Calculated properties

compound; symmetry; functional; remark; energy relative to the P-6m2 structure [meV/atom]
hexagonal HfTe; P6₃mc; PET-OMat-S (machine-learned potential); -; 515.9
hexagonal ZrSe; P6₃/mmc; HSE06; doubtful: it includes the strain energy of another functional's geometry; 113.5
orthorhombic RuB; Immm; LDA; doubtful: it includes the strain energy of another functional's geometry; 27.20
tetragonal TiZrN₂; P4/mmm; PET-OMat-S (machine-learned potential); -; -68.05
orthorhombic Y₃Ca; Pmm2; HISS; doubtful: it includes the strain energy of another functional's geometry; 84.36
hexagonal HfS; P6₃mc; RPA@r²SCAN; -; 551.5
MgZnO2; R-3m; rigid-ion Morse (force field); -; -69.59
hexagonal AlNbTiC; P6₃mc; HSE06; doubtful: it includes the strain energy of another functional's geometry; 1.29